Simulation summary

Q: What does DFT-PBEsol give for Ti₂CoPtSi₂ (space group No. 11) (+3.6% [100] uniaxial strain)?
A: The V/N is 13.8 A^3/atom.

Q: What does DFT-PBEsol give for Hg₂SbI (space group No. 187) (at 0.5 GPa)?
A: The DOS at the Fermi level is 0.507 states/eV per atom and the ⟨v_F⟩ is 6.513 10⁵ m/s.

Task: estimate the PET-OMat-S (machine-learned potential) result for MoB₂ (molybdenum diboride) (space group No. 194) (remark: without LO-TO splitting).
Answer: highest Γ-point phonon frequency 900 1/cm

Task: estimate the DFT (r2SCAN) result for Rb₂SbNbO₆ (space group No. 225).
Answer: conduction-band effective mass 0.34 mₑ